Simulation summary

Calculations on tetragonal Cd₃SnS₃Se (space group P4/mmm) with SOGGA yield a R(589 nm) of 42.51 %, a refractive index at a wavelength of 589 nm of 3.537, an extinction coefficient k at 589 nm of 2.006, a refractive index at a wavelength of 193 nm of 1.301 and an extinction coefficient k at 193 nm of 1.759.

In experiments on SnTe (Fm-3m), the refractive index is 6.5 (at 1000 nm, 298 K). With DFT-LDA, we obtain for hexagonal SnTe (space group P6₃/mmc) (starting prototype: NiAs) a R(589 nm) of 65.91 %, a refractive index at a wavelength of 589 nm of 4.482, an extinction coefficient k at 589 nm of 4.748, a refractive index at a wavelength of 193 nm of 0.506 and an extinction coefficient k at 193 nm of 1.861.

With SCAN, we obtain for TaCoPtAl (space group F-43m) a R(589 nm) of 43.08 %, a refractive index at a wavelength of 589 nm of 4.185, an extinction coefficient k at 589 nm of 1.589, a refractive index at a wavelength of 193 nm of 2.210 and an extinction coefficient k at 193 nm of 2.227.

In experiments on FeWO4 (P2/c), the refractive index is 2.4 (ferberite, at 671 nm). Calculations on ferberite (FeWO₄) with SCAN yield a R(589 nm) of 15.42 %, a refractive index at a wavelength of 589 nm of 2.279, an extinction coefficient k at 589 nm of 0.166, a refractive index at a wavelength of 193 nm of 1.790 and an extinction coefficient k at 193 nm of 1.150.

In experiments on WSi2 (C11b, I4/mmm), the refractive index is 1.159 (single crystal, at 193.7 nm, in the basal plane, reflectivity and ellipsometry). With r²SCAN, we obtain for orthorhombic WSi₂ (space group Pnma) a R(589 nm) of 43.13 %, a refractive index at a wavelength of 589 nm of 4.648, an extinction coefficient k at 589 nm of 0.889, a refractive index at a wavelength of 193 nm of 2.915 and an extinction coefficient k at 193 nm of 3.628.

Calculations on tetragonal Nb₅Mo₃ (space group P4/mmm) (under an applied pressure of 20 GPa) with GGA-PBEsol yield a R(589 nm) of 59.68 %, a refractive index at a wavelength of 193 nm of 0.994 and an extinction coefficient k at 193 nm of 3.110.

Calculations on hexagonal ZrCu₂Sn (space group P6₃/mmc) with r²SCAN yield a R(589 nm) of 52.78 %, a refractive index at a wavelength of 589 nm of 4.617, an extinction coefficient k at 589 nm of 2.749, a refractive index at a wavelength of 193 nm of 1.429 and an extinction coefficient k at 193 nm of 2.371.

With GGA-PBEsol, we obtain for orthorhombic V₂C (space group Pnma) (remark: doubtful) a R(589 nm) of 52.55 %, a refractive index at a wavelength of 589 nm of 3.774, an extinction coefficient k at 589 nm of 3.004 and an extinction coefficient k at 193 nm of 2.451.

With GGA-PBEsol, we obtain for tetragonal YCuNiGe₂ (space group I4̄m2) a R(589 nm) of 44.38 %, a refractive index at a wavelength of 589 nm of 2.817, an extinction coefficient k at 589 nm of 2.385, a refractive index at a wavelength of 193 nm of 1.633 and an extinction coefficient k at 193 nm of 2.328.

Calculations on trigonal B₄P₂NSb (space group P3m1) with r²SCAN yield a R(589 nm) of 21.28 %, a refractive index at a wavelength of 589 nm of 2.664, an extinction coefficient k at 589 nm of 0.334, a refractive index at a wavelength of 193 nm of 3.331 and an extinction coefficient k at 193 nm of 2.981.

Measurements on unstrained In (I4/mmm) find a refractive index of 2.31 (at 1560 nm, 298 K). With r²SCAN, we obtain for tetragonal In (space group I4/mmm) (under uniaxial strain of +3% in the [001] direction, other dimensions fixed) a R(589 nm) of 88.60 %, a refractive index at a wavelength of 589 nm of 1.133, an extinction coefficient k at 589 nm of 5.933, a refractive index at a wavelength of 193 nm of 0.130 and an extinction coefficient k at 193 nm of 1.801.

Calculations on hexagonal Ba₂Cu₂PAs (space group P6̄m2) with GGA-PBEsol yield a R(589 nm) of 40.61 %, a refractive index at a wavelength of 589 nm of 3.274, an extinction coefficient k at 589 nm of 1.945 and an extinction coefficient k at 193 nm of 1.695.